Simulation summary

crystal & case & functional & closest N-W approach [Å] & mean net atomic charge of the N solutes from Bader analysis [e] & mean Voronoi cell volume of solute N [Å³] \\
\hline
bcc-W asymmetric 52.2° Σ75 (3 $\bar{4}$ 0)/(2 $\bar{1}$1 10) grain boundary with N impurities & most stable arrangement found, 2.66 solute atoms per nm² & r2SCAN meta-GGA & 1.97 & -1.52 & 11.6 \\